DFT results

Task: estimate the DD-PBE0 on HSE06 geometries result for the W-N pair (W_Hf–N_O) in hafnium zirconate (space group Pc) (polar orthorhombic phase, Hf and Zr in alternate (001) planes, charge 0, spin 1/2, on the O site with 2 Hf and 1 Zr at a mean 2.11 Å, about C1 symmetry, nucleus: O with 1 Hf at 2.02 Å and 2 Zr at 2.03 to 2.14 Å, 2.77 Å from the atom with the most spin) (remark: the sign means little, as η is near 1).
Answer: ¹⁷O nuclear quadrupole coupling e²Qq/h -0.75 MHz

Task: estimate the GGA-PBEsol result for the (112)[1-10] symmetric tilt grain boundary in C11b WSi2 (loaded normal to the GB at 0 K, lateral dimensions fixed, 42-site bicrystal, minimum width 4.5 Å, GB spacing 14 Å, 450 eV cutoff, strain relative to the clean bicrystal length, tension positive) (remark: not fully relaxed).
Answer: tensile stress at 14.25% strain 18.2 GPa and tensile stress at 15% strain 18.1 GPa

Task: estimate the harmonic transition-state theory on rev-vdW-DF2 result for the decomposition of the PtF adsorbate to Pt and F adatoms on platinum (111) (remark: this method missed its lab check on barriers).
Answer: lg(k_fwd/s⁻¹) at 200 °C 0.8, lg(k_fwd/s⁻¹) at 300 °C 2.8, lg(k_fwd/s⁻¹) at 400 °C 4.2 and log10 of the reverse rate constant in s⁻¹ at 300 °C, per site at unit coverages 11.0

Q: What does r2SCAN+rVV10 give for a single C adatom on 1L-MoSe2 (remark: not checked against measurements; the adatom is metastable, as it's lower once it enters or rearranges the surface)?
A: The E_ads (vs. isolated atom, negative = bound) is -3.872 eV.

Q: What does rev-vdW-DF2 give for an ordered monolayer of the alkene C20H40 (Ge-H* + R-CH=CH2 → Ge-CH2CH2R*, R = octadecyl) on H-terminated Ge(111) (one H per surface Ge atom) (3.61 molecules per square nanometre, with 1 in the computational cell)?
A: The number of gauche torsions along the tails, N_g is 0 per cell, the mean number of surface anchoring bonds is 1 per molecule and the C(molecule)–Ge(surface) bond length is 2.01 Å.

Task: estimate the ωB97X-D3(BJ) result for gaseous MnCp(C2Me2)(CO) (name: (2-butyne)(carbonyl)(cyclopentadienyl)manganese) (remark: a ground state's spin is unsure).
Answer: ZPVE 4.925 eV

Task: estimate the RPBE-D3(0) on r2SCAN+rVV10 geometries result for one H atom on free-standing monolayer h-BN with a six-atom hole (one ring) whose 6 rim atoms each carry one H (remark: r2SCAN+rVV10 missed the one such barrier measured; a lower path may be missing; changing places with one of the sheet's atoms may be far easier; changing places with one of the sheet's atoms is probably far easier; partly strain, at r2SCAN+rVV10's lattice constant).
Answer: through-sheet diffusion barrier measured from the landing position 0.67 eV, transition-state energy for permeation relative to the free atom 0.13 eV, relative energy at the transition state for passing through the sheet (reference ½ H2) 2.41 eV and saddle-point energy for passage through the sheet, relative to the pristine-sheet adatom 0.18 eV

Task: estimate the PBEsol on r2SCAN geometries result for solute Ta atoms in niobium disilicide (space group P6222) (chemical-potential range limited by precipitation of the pure elements or by vacancies forming spontaneously, without other compounds as competing phases) (remark: the same calculation in r2SCAN missed its lab check; this route is in doubt).
Answer: activation energy for Nb-vacancy-mediated diffusion at equilibrium under Nb-rich conditions, referenced to the most stable site 8.85 eV and equilibrium activation energy Q for diffusion via Nb vacancies in the Si-rich limit, measured from its lowest-energy site 6.87 eV

Q: What does r2SCAN meta-GGA give for an O atom (bonded to 2 In and 1 Zn; 3.75 Å from the defect) at an O vacancy holding one H (charge -1; as H on metal; the missing O was bonded to 2 In and 2 Zn; nearest metals Zn at 1.7 Å, In at 1.8 Å, Zn at 2.0 Å, In at 2.4 Å and In at 3.5 Å) in amorphous phase of In-Ga-Zn-O with 2:1:3 cation stoichiometry (remark: not checked against measurements; a learned potential made the glass; it may ionize in a larger cell; metals trap two of the electrons, and in HSE06 such forms are almost never as stable as charge +1; without the cell's charged background, about 0.2 eV higher per unit of positive charge; with the core hole its sign may differ)?
A: The initial-state oxygen 1s core-electron binding energy minus its mean value in the film without defects is -0.25 eV and the initial-state O 1s core-level binding energy shift relative to the same atom in the defect-free structure is -0.08 eV.

Q: What does RPBE//rev-vdW-DF2 give for MoO2(acac)2 adsorbed on Mo(110) precovered with 9.1 CO per nm² (1.75 nm² cell, acac: acetylacetonate) (remark: the same calculation in rev-vdW-DF2 missed its lab check on clean surfaces)?
A: The E_ads (negative if bound) is 0.44 eV.

Task: estimate the harmonic transition-state theory on RPBE//rev-vdW-DF2 result for Si2H6* → SiH3SiH2* + H* on the Si-terminated CoSi2(111) surface with 0.7 iPr-DAD/nm² preadsorbed (1.49 nm² cell, iPr-dad: 1,4-diisopropyl-1,4-diazabutadiene) (remark: the reactant is unbound in this method, so this means little).
Answer: lg(k_fwd/s⁻¹) at 200 °C 6.2, lg(k_fwd/s⁻¹) at 300 °C 7.2 and lg(k_fwd/s⁻¹) at 400 °C 7.9

Task: estimate the RPBE result for Cu diffusion along the coincidence interface of Ru(0001) with N-terminated WC-type TaN(0001) (matched at 16:13 surface cells, rotated by 13.9°, TaN strained by 2.2% and 2.2%) (remark: the same calculation in r2SCAN missed its lab check; an idealized interface; not relaxed in its magnetic state).
Answer: energy of the Cu–vacancy complex on Ru sites above the most stable Cu configuration there 0.39 eV

Task: estimate the HSE06 hybrid DFT result for a Ga dangling bond (backed by three N) with added OH near the interface of SiO2 on the polar faces of Al0.25Ga0.75N (0.6 Å into the Al0.25Ga0.75N from interface 1, the metal face, (0001), of Al0.25Ga0.75N against SiO2) (remark: one site in one model; the site was built around H, so may be tight; a lower structure may be missing; the passivant also bonds to other atoms; not checked against measurements).
Answer: passivation energy with atoms taken from or released to O2 and H2 molecules, E_F at mid-gap of Al0.25Ga0.75N (negative exothermic) -3.01 eV and energy of passivation by H2O with release of 1/2 H2 (exothermic if negative), Fermi level at mid-gap of Al0.25Ga0.75N -0.39 eV

Q: What does HSE06 ΔSCF on r2SCAN+rVV10 geometries give for a Si atom (bonded to H and 3 C) of intact adsorbed SiHMe3 on clean m-ZrO2(-111) (0.75 nm⁻² coverage) (remark: not checked against measurements; at best metastable, as a reacted form is lower)?
A: The core-level Si 2p3/2 binding-energy shift (relative to Si bonded to H and 3 C in gaseous SiHMe3) is -0.03 eV.

Task: estimate the RPBE result for isolated Co_ad on Ru(0001) with a 1/4 ML O adlayer (remark: not checked against measurements; functionals disagree on its spin; the added element's arrangement is assumed).
Answer: adatom migration barrier for hopping in the most favourable direction 0.294 eV

Task: estimate the r2SCAN meta-GGA result for an In atom (bonded to 6 O at 2.07 to 2.23 Å) in a-InGaZnO4 (cooling rate 3 K/ps) (sample 6, generated by quenching, no defect introduced) (remark: such values missed their lab check, which had only other elements; a learned potential made the glass).
Answer: quadrupole coupling constant C_Q of ¹¹⁵In 119 MHz and EFG tensor asymmetry 0.78